Computed values

## ordered In0.25Al0.75Sb0.5As0.5 (space group No. 38)
HSE06 results
longitudinal sound velocity vl (polycrystalline): 4.868 km/s
aggregate shear-wave velocity VS: 2.764 km/s
θD^el: 303.7 K

## Au8SnSi (space group P-42m)
r2SCAN results
atomic volume: 19.7 A^3/atom

## MgZrCo (space group Cmcm)
HSE06 results
atomic volume: 18.4 A^3/atom

## AlGa4BAs6 (space group No. 156)
WC results
remark: doubtful: it includes the strain energy of another functional's geometry
E_f: -0.17 eV per atom

## Hf2Pt2GeSn (space group R3m)
r²SCAN+D3(BJ)-ATM results
total (electronic + ionic) dielectric constant: 18.8

## vacancy-ordered double perovskite cesium hafnium bromide, Fm-3m starting geometry
r2SCAN results
wavenumber of the lowest-lying optical phonon at the Brillouin zone centre (negative if imaginary): 31.54 cm-1
⟨ε∞⟩: 3.140
direction-averaged n(0): 1.772
optical birefringence (extraordinary minus ordinary): 0.000

## ZnSc2HfO6 (space group R-3)
r2SCAN results
remark: doubtful
electron effective mass: 2.44 m_e

## ScZrSi2Bi2 (space group P4mm)
r2SCAN results
remark: without LO-TO splitting
ω_max(Γ): 309 cm-1